Simulation summary

When the insertion channel of the gas-phase GeH2 + SiH2I2 reaction leading to GeH3SiHI2 is calculated with ωB97X-D3(BJ), the Hirshfeld charge on the Si in the product is 0.16 e and the Hirshfeld charge on the Ge in the product is 0.18 e.